{"compound": "Eu2SiN2O2", "space_group": "P-3m1", "system": "on the lattice of Eu2CN2O2", "method": "HSE06", "total magnetic moment per atom [μ_B/atom]": 1.71}
{"compound": "TaCo", "space_group": "Pnma", "method": "r2SCAN", "lattice constant a [angstrom]": 5.614, "lattice constant b [angstrom]": 3.992, "lattice parameter c [angstrom]": 5.023, "crystal density [g cm⁻³]": 14.15, "average nearest-neighbor distance [angstrom]": 2.512, "minimum pair distance r_min around Co sites [angstrom]": 2.512}
{"compound": "As2SeTe2", "space_group": "R-3m", "system": "on the lattice of Sc2SeTe2", "method": "optB88-vdW", "G_VRH [GPa]": 19.86, "Young's modulus (Voigt–Reuss–Hill average) [GPa]": 49.74, "C11 [GPa]": 96.23, "C12 [GPa]": 22.58, "C13 [GPa]": 18.18}
{"compound": "Mg2Sc2Pt3", "space_group": "R-3m", "system": "+1.5% biaxial strain in the (0001) plane", "method": "PET-OMAD-S (machine-learned potential)", "cell volume per atom [A^3/atom]": 18.6}
{"compound": "barium titanium selenide", "space_group": "P4mm", "method": "MACE-MPA-0 (machine-learned potential)", "cell volume per atom [A^3/atom]": 26.6}
{"compound": "NbZr2C2", "space_group": "Immm", "method": "PBEsol+DMFT", "long-time d-shell moment in the paramagnet (maximum over sites) [μB]": 0.113, "largest unscreened (instantaneous) d-shell local moment [μB]": 1.685, "effective mass enhancement": 1.048}
{"compound": "Ba2LaCoO6", "space_group": "Fm-3m", "system": "(001)-plane biaxial strain: +2%", "method": "vdW-DF2", "density of states within about 0.2 eV of the Fermi energy [states/eV per atom]": 0.575, "spin polarization near the Fermi level [%]": -99.58, "max. atomic spin moment ms [μB]": 1.290}
{"compound": "CaMg2P2", "space_group": "I4/mmm", "method": "r2SCAN", "remark": "doubtful", "conduction-band effective mass [m_e]": 0.29}